Computed values

Calculations on Be on Si's site in 3C-SiC (F-43m) (3C polytype, charge 0, spin 1, about C2v symmetry, nucleus: C with 4 Si at 1.89 to 1.90 Å, 3.0 Å from the atom with the most spin, mean of 4 alike) with HSE06 hybrid DFT yield a principal ¹³C hyperfine value (smallest in size) of 2.26 MHz, a principal ¹³C hyperfine value (middle in size) of 2.34 MHz, a principal ¹³C hyperfine value (largest in size) of 10.4 MHz and a core-polarization part of the isotropic ¹³C hyperfine coupling of -2.87 MHz.